adsorbate-free Mo(110), surface Mo atom (bonded to 10 Mo, and to Cl of the adsorbate; level with the adsorbate-free surface's top heavy atom; one of 8 alike) beside the adsorbed product of the step WCl4* → WCl3* + Cl* (earlier: WCl5 dissociates at its bond to Cl), adsorbate coverage of 0.89 per nm² / r2SCAN+rVV10 (remark: the product may have lower forms) / minimum Mo–Mo bond length: 2.64 Å / maximum bond distance r_max(Mo–Mo): 3.15 Å / length of the Mo-Cl bond to the adsorbed species: 2.57 Å